Simulation summary

Compound; Symmetry; Case; Method; Calculated smallest valence-to-conduction band gap at the same k-point [eV]
In5P3AsSb; Cm; +1.5% equibiaxial strain in (001); HSE06 hybrid DFT; 0.560